- YSbO4 (space group I41/amd, no. 141): r²SCAN+D3(BJ)-ATM volume 14.6 Å³ per atom
- Ga2Ge (space group C2/m): PET-OMAD-S (machine-learned potential) bulk modulus 61 GPa